First-principles data

Formula & Symmetry & Case & Theory & Remark & Result \\
\hline
Ge2SSe3 & C2 & - & r2SCAN meta-GGA & - & mean atomic volume 27.2 A^3/atom \\
Zn2AsI & P3m1 & - & PW91 & - & density of states within about 0.2 eV of the Fermi energy 0.139 states/eV per atom \\
GeSb2Se2Te2 & - & sheet & DFT (PBEsol) & doubtful & E_vac − E_VBM 5.16 eV \\
molybdenum(IV) oxide (MoO2) & - & 2D sheet, under an in-plane biaxial strain of +2% & r2SCAN meta-GGA & - & computed electronic band gap 0.59 eV \\
SnGeO4 & P2/c & under biaxial strain of -1% in the (001) plane & DFT (PBE) & - & cell parameter a 4.572 Å; b 5.546 Å; cell length c 5.102 Å; calculated density 6.562 g/cm³; mean nearest-neighbour distance 1.929 Å; shortest Ge–neighbor distance in the first coordination shell 1.874 Å \\
AlIn2Pd3I2 & I-4m2 & - & PBE+D3(BJ) & - & cell parameter a 3.884 Å; cell length c 23.96 Å; calculated density 7.625 g/cm³; mean nearest-neighbour distance 2.821 Å \\
W3TaSe5Te3 & Pm & - & DFT-LDA & - & computed electronic band gap 0.00 eV \\
Ni3Fe2Mn & P2/m & under biaxial strain of -2.25% in the (001) plane & SevenNet-l3i5 (machine-learned potential) & - & mean atomic volume 11.0 A^3/atom \\